Relaxed structures from a DFT study of RuCp2 adsorbed on Ge(111), with one H on each top Ge atom

They can include metastable forms and reference structures, such as a clean host or a free molecule. Learned potentials proposed many of the starting structures, and made any amorphous part.

A slab (C10Ge54H28Ru), relaxed in r2SCAN+rVV10 with the first 27 atoms held:
93
Lattice="11.9997 0 0 -5.9999 10.3921 0 0 0 31" pbc="T T F"
H 0 0 5
H 4 0 5
H 8 0 5
H -2 3.464 5
H 2 3.464 5
H 6 3.464 5
H -4 6.928 5
H 0 6.928 5
H 4 6.928 5
Ge 0 0 6.541
Ge 4 0 6.541
Ge 8 0 6.541
Ge -2 3.464 6.541
Ge 2 3.464 6.541
Ge 6 3.464 6.541
Ge -4 6.928 6.541
Ge 0 6.928 6.541
Ge 4 6.928 6.541
Ge 0 2.309 7.358
Ge 4 2.309 7.358
Ge 8 2.309 7.358
Ge -2 5.773 7.358
Ge 2 5.773 7.358
Ge 6 5.773 7.358
Ge -4 9.237 7.358
Ge 0 9.237 7.358
Ge 4 9.237 7.358
Ge 0.001 2.307 9.792
Ge 4.003 2.307 9.793
Ge 8.002 2.307 9.796
Ge -1.999 5.772 9.795
Ge 2.002 5.772 9.792
Ge 6.003 5.771 9.794
Ge -3.997 9.235 9.794
Ge 0.003 9.236 9.796
Ge 4.001 9.236 9.796
Ge 2.003 1.153 10.606
Ge 6.003 1.153 10.614
Ge 10.005 1.153 10.614
Ge 0.004 4.616 10.604
Ge 4.003 4.616 10.606
Ge 8.003 4.616 10.615
Ge -1.996 8.081 10.615
Ge 2.003 8.078 10.614
Ge 6.004 8.08 10.609
Ge 2.003 1.155 13.044
Ge 0.004 4.616 13.04
Ge 4.001 4.615 13.044
Ge 6.007 8.078 13.048
Ge 6.009 1.149 13.055
Ge 10.003 1.153 13.054
Ge 8.007 4.615 13.056
Ge -1.994 8.078 13.056
Ge 2.002 8.081 13.055
Ge 4.002 0 13.829
Ge -1.988 3.463 13.836
Ge 2.003 3.462 13.829
Ge 6.001 3.462 13.829
Ge -3.993 6.924 13.837
Ge 0.006 6.917 13.836
Ge 4.008 6.923 13.828
Ge -5.992 10.387 13.828
Ge 2.009 10.387 13.839
H 3.982 0.01 15.372
H -1.97 3.477 15.376
H 2.004 3.461 15.372
H 5.983 3.473 15.372
H -3.995 6.925 15.38
H 0.003 6.895 15.376
H 4.024 6.912 15.372
H -5.974 10.379 15.372
H 2.016 10.383 15.379
H 7.747 2.277 16.511
H -0.099 9.477 16.493
H 10.08 0.921 16.627
H 2.234 8.122 16.618
C 8.253 1.957 17.409
C 0.423 9.192 17.394
C 9.487 1.239 17.471
C 1.657 8.476 17.46
Ru 7.915 0.039 18.394
C 7.807 2.187 18.746
C -0.006 9.458 18.729
C 9.804 1.026 18.846
C 1.991 8.299 18.837
H 6.908 2.708 19.033
H -0.907 9.98 19.013
H 10.677 0.516 19.223
H 2.864 7.791 19.217
C 8.767 1.611 19.635
C 0.963 8.906 19.622
H 8.717 1.619 20.713
H 0.925 8.94 20.699

A slab (C10Ge54H28Ru), relaxed in r2SCAN+rVV10 with the first 27 atoms held:
93
Lattice="11.9997 0 0 -5.9999 10.3921 0 0 0 31" pbc="T T F"
H 0 0 5
H 4 0 5
H 8 0 5
H -2 3.464 5
H 2 3.464 5
H 6 3.464 5
H -4 6.928 5
H 0 6.928 5
H 4 6.928 5
Ge 0 0 6.541
Ge 4 0 6.541
Ge 8 0 6.541
Ge -2 3.464 6.541
Ge 2 3.464 6.541
Ge 6 3.464 6.541
Ge -4 6.928 6.541
Ge 0 6.928 6.541
Ge 4 6.928 6.541
Ge 0 2.309 7.358
Ge 4 2.309 7.358
Ge 8 2.309 7.358
Ge -2 5.773 7.358
Ge 2 5.773 7.358
Ge 6 5.773 7.358
Ge -4 9.237 7.358
Ge 0 9.237 7.358
Ge 4 9.237 7.358
Ge 0 2.309 9.793
Ge 4.001 2.309 9.793
Ge 8.001 2.308 9.796
Ge -1.998 5.774 9.794
Ge 2.001 5.773 9.792
Ge 6 5.774 9.794
Ge -3.999 9.236 9.795
Ge 0.001 9.238 9.796
Ge 4.001 9.238 9.796
Ge 2.002 1.155 10.606
Ge 6.001 1.155 10.617
Ge 10.003 1.154 10.618
Ge 0.003 4.617 10.608
Ge 4.002 4.617 10.608
Ge 8.002 4.618 10.607
Ge -1.997 8.082 10.613
Ge 2.002 8.08 10.61
Ge 6.002 8.082 10.613
Ge 2.002 1.154 13.043
Ge 0.005 4.617 13.046
Ge 4.001 4.617 13.046
Ge 8.003 4.621 13.044
Ge 2.003 8.084 13.048
Ge 6.003 1.151 13.059
Ge 10.001 1.151 13.06
Ge -1.997 8.084 13.053
Ge 6.003 8.084 13.054
Ge 0.009 0 13.838
Ge 3.997 0 13.836
Ge -1.997 3.467 13.828
Ge 2.004 3.46 13.832
Ge 6.005 3.468 13.827
Ge -3.995 6.927 13.835
Ge 0.005 6.925 13.829
Ge 4.003 6.925 13.829
Ge 2.002 10.386 13.841
H -1.995 3.493 15.371
H 2.007 3.457 15.374
H 6.009 3.495 15.37
H -3.992 6.92 15.377
H 0.01 6.912 15.373
H 4.003 6.912 15.373
H -5.971 10.389 15.379
H -2.022 10.389 15.376
H 2 10.374 15.382
H 6.129 1.376 16.454
H 9.821 1.371 16.482
H 0.128 9.08 16.715
H 3.809 9.075 16.742
C 6.141 0.828 17.384
C 9.792 0.823 17.411
C 0.141 9.798 17.522
C 3.786 9.793 17.549
Ru 7.958 0.21 18.423
C 6.151 1.4 18.692
C 9.764 1.395 18.719
H 9.765 2.449 18.949
H 6.15 2.454 18.922
C 0.15 9.491 18.917
C 3.754 9.486 18.944
H 0.148 8.502 19.348
H 3.747 8.497 19.375
C 6.157 0.332 19.64
C 9.741 0.326 19.666
H 6.163 0.437 20.714
H 9.72 0.431 20.74

A slab (C10Ge54H28Ru), relaxed in r2SCAN+rVV10 with the first 27 atoms held:
93
Lattice="11.9997 0 0 -5.9999 10.3921 0 0 0 31" pbc="T T F"
H 0 0 5
H 4 0 5
H 8 0 5
H -2 3.464 5
H 2 3.464 5
H 6 3.464 5
H -4 6.928 5
H 0 6.928 5
H 4 6.928 5
Ge 0 0 6.541
Ge 4 0 6.541
Ge 8 0 6.541
Ge -2 3.464 6.541
Ge 2 3.464 6.541
Ge 6 3.464 6.541
Ge -4 6.928 6.541
Ge 0 6.928 6.541
Ge 4 6.928 6.541
Ge 0 2.309 7.358
Ge 4 2.309 7.358
Ge 8 2.309 7.358
Ge -2 5.773 7.358
Ge 2 5.773 7.358
Ge 6 5.773 7.358
Ge -4 9.237 7.358
Ge 0 9.237 7.358
Ge 4 9.237 7.358
Ge 0.001 2.307 9.794
Ge 4.002 2.308 9.792
Ge 8.003 2.308 9.795
Ge -1.999 5.771 9.794
Ge 2.004 5.772 9.796
Ge 6.002 5.771 9.796
Ge -3.998 9.235 9.793
Ge 0.003 9.235 9.792
Ge 4.002 9.235 9.796
Ge 2.005 1.152 10.607
Ge 6.003 1.151 10.605
Ge 10.004 1.151 10.614
Ge 0.003 4.616 10.608
Ge 4.004 4.614 10.615
Ge 8.003 4.616 10.614
Ge -1.996 8.081 10.607
Ge 2.002 8.081 10.615
Ge 6.004 8.08 10.613
Ge 2.008 1.15 13.045
Ge 6.006 1.15 13.041
Ge 0.003 4.613 13.047
Ge -1.993 8.081 13.045
Ge 10.003 1.15 13.055
Ge 4.008 4.616 13.056
Ge 8.004 4.613 13.055
Ge 2.008 8.079 13.056
Ge 6.002 8.077 13.052
Ge -1.993 3.459 13.837
Ge 2.004 3.458 13.828
Ge 6.008 3.452 13.836
Ge -3.99 6.926 13.829
Ge 0.005 6.921 13.828
Ge 4.006 6.923 13.84
Ge -5.989 10.388 13.829
Ge -1.991 10.389 13.83
Ge 2.002 10.39 13.836
H 0.03 0.004 15.372
H 7.992 0.012 15.377
H 1.988 3.445 15.371
H 6.018 3.43 15.376
H -1.987 3.46 15.379
H -3.971 6.935 15.372
H -0.011 6.911 15.372
H 4.01 6.922 15.38
H -1.988 10.388 15.373
H 3.761 4.642 16.546
H 6.103 5.987 16.568
H 1.925 7.842 16.569
H 4.269 9.185 16.592
C 4.3 4.967 17.423
C 5.539 5.679 17.435
C 2.483 8.132 17.447
C 3.723 8.843 17.459
Ru 4.007 6.896 18.402
C 3.901 4.751 18.777
C 5.906 5.903 18.797
C 2.105 7.882 18.8
C 4.11 9.032 18.82
H 3.01 4.238 19.101
H 6.795 6.411 19.137
H 1.213 7.367 19.124
H 5 9.538 19.161
C 4.894 5.33 19.626
C 3.11 8.438 19.649
H 4.882 5.331 20.705
H 3.112 8.414 20.728

A slab (C10Ge54H28Ru), relaxed in r2SCAN+rVV10 with the first 27 atoms held:
93
Lattice="11.9997 0 0 -5.9999 10.3921 0 0 0 31" pbc="T T F"
H 0 0 5
H 4 0 5
H 8 0 5
H -2 3.464 5
H 2 3.464 5
H 6 3.464 5
H -4 6.928 5
H 0 6.928 5
H 4 6.928 5
Ge 0 0 6.541
Ge 4 0 6.541
Ge 8 0 6.541
Ge -2 3.464 6.541
Ge 2 3.464 6.541
Ge 6 3.464 6.541
Ge -4 6.928 6.541
Ge 0 6.928 6.541
Ge 4 6.928 6.541
Ge 0 2.309 7.358
Ge 4 2.309 7.358
Ge 8 2.309 7.358
Ge -2 5.773 7.358
Ge 2 5.773 7.358
Ge 6 5.773 7.358
Ge -4 9.237 7.358
Ge 0 9.237 7.358
Ge 4 9.237 7.358
Ge 0.002 2.308 9.794
Ge 4.005 2.308 9.796
Ge 8.003 2.308 9.796
Ge -1.998 5.772 9.793
Ge 2.004 5.772 9.791
Ge 6.004 5.772 9.796
Ge -3.998 9.236 9.794
Ge 0.004 9.237 9.792
Ge 4.005 9.237 9.795
Ge 2.005 1.153 10.61
Ge 6.006 1.151 10.614
Ge 10.004 1.153 10.615
Ge 0.006 4.618 10.605
Ge 4.003 4.618 10.611
Ge 8.005 4.617 10.615
Ge -1.994 8.081 10.606
Ge 2.004 8.08 10.603
Ge 6.005 8.08 10.615
Ge 2.005 1.151 13.049
Ge 0.01 4.62 13.042
Ge -1.989 8.081 13.043
Ge 2.008 8.08 13.039
Ge 6.01 1.154 13.055
Ge 10.006 1.151 13.057
Ge 4.009 4.618 13.051
Ge 8.003 4.614 13.057
Ge 6.005 8.08 13.056
Ge -1.985 3.465 13.828
Ge 2.008 3.461 13.828
Ge 6.004 3.46 13.838
Ge -3.985 6.927 13.829
Ge 0.012 6.927 13.828
Ge 4.003 6.928 13.835
Ge -5.991 10.389 13.838
Ge -1.993 10.388 13.828
Ge 2.009 10.381 13.835
H -1.956 3.478 15.371
H 1.997 3.455 15.371
H 5.997 3.46 15.377
H -3.961 6.94 15.372
H 0.015 6.926 15.371
H 3.99 6.938 15.376
H -5.985 10.39 15.38
H -2.004 10.376 15.372
H 2.018 10.356 15.375
H 8.13 2.557 16.421
H 6.29 5.753 16.497
H 5.801 1.202 16.611
H 3.961 4.395 16.667
C 7.633 2.272 17.335
C 6.401 1.555 17.436
C 5.806 5.431 17.407
C 4.575 4.712 17.497
Ru 6.17 3.51 18.378
C 8.1 2.538 18.658
C 6.285 5.657 18.733
C 6.107 1.378 18.822
H 9.009 3.059 18.916
C 4.291 4.494 18.879
H 7.191 6.178 18.999
H 5.245 0.87 19.227
H 3.429 3.982 19.276
C 7.157 1.985 19.577
C 5.348 5.079 19.644
H 7.226 2.018 20.654
H 5.424 5.083 20.72

A slab (C10Ge54H28Ru), relaxed in r2SCAN+rVV10 with the first 27 atoms held:
93
Lattice="11.9997 0 0 -5.9999 10.3921 0 0 0 31" pbc="T T F"
H 0 0 5
H 4 0 5
H 8 0 5
H -2 3.464 5
H 2 3.464 5
H 6 3.464 5
H -4 6.928 5
H 0 6.928 5
H 4 6.928 5
Ge 0 0 6.541
Ge 4 0 6.541
Ge 8 0 6.541
Ge -2 3.464 6.541
Ge 2 3.464 6.541
Ge 6 3.464 6.541
Ge -4 6.928 6.541
Ge 0 6.928 6.541
Ge 4 6.928 6.541
Ge 0 2.309 7.358
Ge 4 2.309 7.358
Ge 8 2.309 7.358
Ge -2 5.773 7.358
Ge 2 5.773 7.358
Ge 6 5.773 7.358
Ge -4 9.237 7.358
Ge 0 9.237 7.358
Ge 4 9.237 7.358
Ge 0.004 2.309 9.795
Ge 4.002 2.308 9.794
Ge 8.003 2.309 9.791
Ge -1.997 5.772 9.796
Ge 2.002 5.771 9.794
Ge 6.004 5.772 9.796
Ge -3.997 9.236 9.796
Ge 0.002 9.235 9.794
Ge 4.004 9.236 9.791
Ge 2.005 1.152 10.615
Ge 6.006 1.153 10.605
Ge 10.004 1.152 10.603
Ge 0.004 4.617 10.616
Ge 4.004 4.617 10.61
Ge 8.005 4.615 10.613
Ge -1.995 8.081 10.617
Ge 2.006 8.082 10.605
Ge 6.003 8.082 10.612
Ge 6.011 1.152 13.042
Ge 10.007 1.152 13.039
Ge 4.005 4.615 13.05
Ge 2.009 8.083 13.043
Ge 2.005 1.151 13.057
Ge 0.006 4.615 13.057
Ge 8.009 4.617 13.052
Ge -1.998 8.077 13.059
Ge 6.009 8.082 13.052
Ge 0.002 0 13.835
Ge 4.015 0 13.829
Ge -1.992 3.453 13.835
Ge 2.008 3.461 13.839
Ge 6.008 3.46 13.828
Ge 0.014 6.929 13.83
Ge 4.007 6.925 13.829
Ge 8.002 6.921 13.839
Ge 2.011 10.39 13.828
H 4.043 0.016 15.372
H 11.986 0.012 15.375
H 5.999 3.448 15.372
H 10.013 3.43 15.376
H 2.014 3.461 15.381
H 0.043 6.941 15.372
H 3.997 6.919 15.372
H 7.994 6.914 15.379
H 2.014 10.39 15.37
H -1.873 6.005 16.432
H -3.716 9.204 16.42
H 7.789 4.678 16.692
H 5.952 7.871 16.705
C -2.36 5.751 17.361
C -4.176 8.919 17.354
C 8.402 5.049 17.499
C 6.591 8.214 17.506
Ru -3.798 7.033 18.386
C -1.873 6.052 18.669
C -3.658 9.192 18.657
C 8.125 4.916 18.893
H -0.957 6.572 18.899
C 6.346 8.05 18.903
H -2.741 9.715 18.877
H 7.265 4.429 19.325
H 5.491 7.561 19.343
C -2.809 5.535 19.616
C -4.572 8.655 19.614
H -2.726 5.599 20.69
H -4.466 8.699 20.687

A slab (C10Ge54H28Ru), relaxed in r2SCAN+rVV10 with the first 27 atoms held:
93
Lattice="11.9997 0 0 -5.9999 10.3921 0 0 0 31" pbc="T T F"
H 0 0 5
H 4 0 5
H 8 0 5
H -2 3.464 5
H 2 3.464 5
H 6 3.464 5
H -4 6.928 5
H 0 6.928 5
H 4 6.928 5
Ge 0 0 6.541
Ge 4 0 6.541
Ge 8 0 6.541
Ge -2 3.464 6.541
Ge 2 3.464 6.541
Ge 6 3.464 6.541
Ge -4 6.928 6.541
Ge 0 6.928 6.541
Ge 4 6.928 6.541
Ge 0 2.309 7.358
Ge 4 2.309 7.358
Ge 8 2.309 7.358
Ge -2 5.773 7.358
Ge 2 5.773 7.358
Ge 6 5.773 7.358
Ge -4 9.237 7.358
Ge 0 9.237 7.358
Ge 4 9.237 7.358
Ge 0.003 2.308 9.792
Ge 4.004 2.306 9.793
Ge 8.002 2.307 9.796
Ge -1.998 5.77 9.794
Ge 2.003 5.772 9.793
Ge 6.003 5.771 9.794
Ge -3.998 9.235 9.794
Ge 0.004 9.236 9.796
Ge 4.002 9.235 9.796
Ge 2.005 1.152 10.608
Ge 6.003 1.152 10.618
Ge 10.006 1.153 10.608
Ge 0.005 4.615 10.608
Ge 4.004 4.615 10.606
Ge 8.004 4.615 10.613
Ge -1.996 8.079 10.607
Ge 2.004 8.078 10.617
Ge 6.004 8.08 10.613
Ge 10.005 1.15 13.046
Ge 2.007 1.153 13.046
Ge 0.008 4.614 13.047
Ge 4.007 4.614 13.043
Ge -1.997 8.077 13.045
Ge 6.01 1.15 13.06
Ge 8.004 4.614 13.053
Ge 2.009 8.08 13.059
Ge 6.005 8.077 13.053
Ge -1.99 3.459 13.829
Ge 2.01 3.46 13.832
Ge 6.004 3.463 13.838
Ge -3.993 6.923 13.835
Ge 0.003 6.922 13.829
Ge 4.01 6.916 13.837
Ge -5.991 10.389 13.828
Ge -1.996 10.384 13.829
Ge 2.014 10.389 13.84
H 0.02 0.004 15.372
H 8.032 0.001 15.38
H -1.977 3.46 15.372
H 2.013 3.46 15.374
H 5.998 3.479 15.378
H -3.986 6.924 15.377
H -0.018 6.908 15.372
H 4.025 6.898 15.377
H -2.018 10.368 15.372
H 5.936 0.906 16.436
H 1.788 8.101 16.442
H 4.102 9.46 16.744
H 8.254 2.253 16.757
C 6.403 1.153 17.377
C 2.239 8.388 17.379
C 7.629 1.865 17.548
C 3.463 9.107 17.54
Ru 1.835 10.265 18.415
C 5.893 0.831 18.672
C 1.717 8.105 18.678
H 4.978 0.298 18.877
C 7.878 1.985 18.95
H 0.805 7.57 18.891
C 3.699 9.267 18.939
H 8.724 2.476 19.403
H 4.545 9.765 19.386
C 6.805 1.345 19.644
C 2.62 8.648 19.642
H 6.7 1.267 20.715
H 2.508 8.599 20.714
